HfNb3C4 (space group Cmmm), Nb-site Ta (TaNb) (site 1 of 2), 1/12 substitution by PBEsol+DMFT => maximum PM-phase persistent d-shell moment 0.088 Bohr magnetons, largest instantaneous d-shell magnetic moment 1.653 Bohr magnetons
NbV3S8 (space group Imm2) by SevenNet-0 (machine-learned potential) (remark: doubtful: it includes the strain energy of another functional's geometry) => ΔHf -0.86 eV atom⁻¹